BaTiO₃ in the perovskite structure with 1 Sr and 1 Zr substituting for Ba and Ti, respectively, per 8 f.u., one SQS supercell, lattice and ions fully relaxed | DFT (PBEsol) (remark: not checked against measurements) | excess energy over a mechanical mixture of 0.875 perovskite BaTiO₃ and 0.125 perovskite SrZrO₃ 0.9 meV per formula unit